Calculated properties

- monoclinic Ba2CaO3 [C2/c, no. 15], +1.2% shear strain between [001] and [010]: r²SCAN strain energy 0.231 meV per atom, shear stress 0.306 GPa
- trigonal silicon monophosphide [P-3m1, no. 164]: MACE-MPA-0+D3(BJ) (machine-learned potential) E_f -0.17 eV/atom; vs experiment: SiP (Cmc21): formation enthalpy = -62 kJ/mol (298 K, relative to white phosphorus)
- L12 Ni3Sn [Pm-3m, no. 221], +1.6% uniaxial strain along [001], other dimensions held: HSE06 (remark: without LO-TO splitting) highest optical phonon frequency at Γ 249 1/cm
- BeAg2GeS4 [I-4], +3.38% shear strain between [110] and [001]: PBEsol minimum optical phonon frequency ω_min at the Γ point (imaginary modes negative) 35.23 1/cm, relative permittivity ε_r (electronic contribution, averaged over directions) 7.864, isotropically averaged refractive index n(λ → ∞) 2.804